We ran HSE06 on LuGeSbO6 [P312] and found that its ΔHf is -2.2 eV atom⁻¹.
We ran r2SCAN on BaAl2Sb2O7 [R32] and found that its elastic shear modulus is 25 GPa and its Young's modulus (Y) is 65 GPa.
We ran PBE on TmPtAl [Pnma] and found that its density is 11.22 g/cc, its energy relative to the most stable decomposition products is -75 meV/atom and its DOS at EF is 0.44 per eV per atom.
We ran r²SCAN+U on CsMnF2 [Cmcm] and found that its density is 4.27 g/cc, its energy relative to the most stable decomposition products is 439 meV/atom and its DOS at EF is 0.17 per eV per atom.
When CsSbSe3 [P-1] is calculated with optB86b-vdW, the density is 4.79 g/cc and the energy relative to the most stable decomposition products is 28 meV/atom.
We ran r2SCAN on K3Mn2NiP3 [P4/nmm] and found that its computed bandgap is 0.0 eV.
When SrInGaH2 [P3m1] is calculated with r2SCAN, the magnetic moment is 0.0 μB/atom.
When Hf3As [C2/c] is calculated with r2SCAN, the ΔHf is -0.7 eV atom⁻¹.
When Ra3IBr5 [Amm2] is calculated with HSE06, the computed bandgap is 4.7 eV.
We ran PBE on CrVBO7 [P2_1] and found that its V/N is 16 Å^3/atom.
When ScHfNb2CN3 [P3m1] is calculated with r2SCAN, the magnetic moment is 0.0 μB/atom.
We ran vdW-DF-cx on Si2O3ClF [P3] and found that its V/N is 20 Å^3/atom.